magnesium zinc selenide MgZn4Se5 in #156 / r²SCAN + SOC / Seebeck coefficient S (undoped, DOS scattering, 900 K) -1055 uV/K
BaLaZnNbO6 in P1 / r2SCAN / rms atomic displacement of barium per Cartesian direction at 0 K 0.034 Å / rms atomic displacement of lanthanum per Cartesian direction at 0 K 0.037 Å / rms atomic displacement of zinc per Cartesian direction at 0 K 0.042 Å / rms atomic displacement of niobium per Cartesian direction at 0 K 0.032 Å / rms atomic displacement of oxygen per Cartesian direction at 0 K 0.060 Å
BiMgIO6 in #149 / r2SCAN / r.m.s. amplitude of thermal vibration of O along the c-axis at T = 298 K 0.091 Å / O RMS displacement ⊥ c at 298 K 0.084 Å
calcium bismuth fluoride CaBiF6 in #148 / r²SCAN shifted to the HSE06 gap / calculated onset–gap separation (E_onset − E_gap) 0.08 eV / lowest photon energy with direct absorption coefficient α_dir ≥ 10 μm⁻¹ 1.63 eV / direct contribution to the absorption coefficient at 589 nm 0.00 per μm / ideal solar cell efficiency η (thickness L = 0.5 μm, direct absorption) 4.3 %
YOF (yttrium oxide fluoride) in #62, C at the O position / r²SCAN with HSE06 band edges / (2+/+) charge transition level above the VBM 3.12 eV / (2+/+) charge transition level below the CBM 3.54 eV
indium aluminum sulfide InAlS3 in #36 / r2SCAN (remark: signs depend on the cell's orientation) / SHG coefficient d32 4.85 pm/V / SHG coefficient d31 3.43 pm/V / SHG coefficient d33 2.69 pm/V
AgGa(SeO4)2 in C2/m, at 300 K / r2SCAN / 50% thermal conductivity accumulation frequency 99 1/cm
Ag6Au2Ga intermetallic in #12, 197Au Mössbauer resonance / r2SCAN / ΔEQ(Au) -0.30 mm/s / main component Vzz of the EFG tensor at Au -2.82 ×10²¹ V/m² / ηQ(Au) 0.12
KNdGeS4 in #4 / r²SCAN+rVV10 and r²SCAN / hole polaron effective mass 2.2 m₀
YHfSn in P4/nmm / r2SCAN / shear modulus μ 42.3 GPa / E-modulus 108 GPa / Poisson's ratio ν 0.28 / bulk modulus (K) 82.1 GPa / universal anisotropic index 0.77
P63/mmc MoS2(0001) on R3m Sb2TeSe2(0001) / r²SCAN+rVV10 / interface dipole barrier 0.30 eV
Mn0.125Sn0.875S in #62, disordered solid solution / r²SCAN+rVV10 (remark: The cell didn't keep the structure that is given, since its atoms moved up to 1.0 Å from their sites and its layers have bonded to each other (one Mn-S contact between them has closed from 3.42 to 2.52 Å), so its values are those of a distorted form) / net spin magnetic moment per atom 0.00 μB/atom / (V − V_Vegard)/V_Vegard 2.1 %
thallium hafnium selenide Tl2HfSe3 in #11, Tl self-interstitial / HSE06 (remark: further charges may be stable) / (+/-) charge transition level above the VBM 0.82 eV / (+/-) charge transition level below the CBM 0.20 eV
Bi4Te3S3 in R3m, holes / r²SCAN + SOC (remark: The undoped crystal's own electrons and holes change the coefficient by 10 μV/K or more up to 10¹⁹ per cm³ at 300 K, up to 10²⁰ at 600 K and up to 10²⁰ at 900 K, and the second set's often at heavier doping and lower temperature too. Those values, of which some even have their sign reversed, hang on the gap, and on giving electrons and holes the same relaxation time. r2SCAN usually makes a gap too narrow. HSE06 gives these bands a gap of 0.03 eV) / Seebeck coefficient S at T = 300 K and doping concentration 1e+21 cm⁻³ 39 uV/K
nickel cobalt antimonide Ni2CoSb in #123 / r²SCAN + SOC / orbital moment per Sb atom (M ∥ c) 0.002 Bohr magnetons / mL(Sb) with spins along the a direction 0.003 Bohr magnetons
La3FeWO6S3 in P63/m / r²SCAN shifted to the HSE06 gap / direct contribution to the absorption coefficient at 589 nm 12 per μm
C6H4CsNO3 in #14, S at the O position, Wyckoff 4e, x = 0.3, y = 0.07, z = 0.97, equilibrated with the competing phases the compound would decompose into / r²SCAN+rVV10 with HSE06 band edges / formation energy E_f of the defect with charge +1 for a Fermi level at the top of the valence band 0.02 eV
Sc (0001)/ML BiOBr / r²SCAN+rVV10 with HSE06 band edges (remark: this method failed a lab check: a barrier's change between two contacts, against spectra) / φBn -0.884 eV
LiI in Fm-3m / optB88-vdW / TO(Γ) frequency 136 1/cm; vs experimental value: zone-centre TO phonon 144 cm⁻¹ (NaCl structure)
BaZr(BO3)2 in R-3, V on Zr's site / r²SCAN with HSE06 band edges / emission FWHM at 300 K for hole capture in charge state -1 0.79 eV
V2CoIr in P4/mmm / r2SCAN / main component Vzz of the EFG tensor at Ir 10.3 ×10²¹ V/m² / ηQ(Ir) 0.00 / unsigned quadrupole coupling constant (QCC) of Ir 203 MHz / highest-frequency Ir NQR line 102 MHz
Ba10Ag4Au intermetallic in #166 / r2SCAN / main component Vzz of the EFG tensor at Au 6.57 ×10²¹ V/m² / ηQ(Au) 0.00 / unsigned quadrupole coupling constant (QCC) of Au 86.9 MHz / highest-frequency Au NQR line 43.4 MHz
Ni2P5O16 in #13 / r²SCAN+U / Pugh's ratio B/G 1.36
cubic BaSnO3 in Pm-3m, Sn on Ba's site, in the growth that favours it most / r²SCAN with HSE06 band edges (remark: further charges may be stable) / formation energy E_f of the defect with charge +1 for a Fermi level at the top of the valence band -0.14 eV